DFT results

Crystal	Symmetry	System	Functional	Surface energy γ [J m⁻²]
cristobalite-type boron phosphate	I-4	(112) surface	r2SCAN	0.9